{"formula": "OH-terminated amorphous HfO2 (6.7 OH nm⁻²)", "case": "tetrakis(dimethylamido)hafnium adsorbed on a full inhibitor layer of butyl(dimethylamino)dimethylsilane (bound by SiMe2(nBu)(NMe2) + H* → SiC6H15* + C2H7N; 2.5 per nm²), cell footprint 1.19 nm², gas pressure set to 10 Pa", "xc": "transition-state theory on rev-vdW-DF2//r2SCAN+rVV10", "remark": "not checked against measurements; one patch of a glass that a learned potential made; with estimated vibrations", "log₁₀ of the equilibrium fractional surface coverage of the undissociated molecule at 250 °C, reactions excluded": -9.4}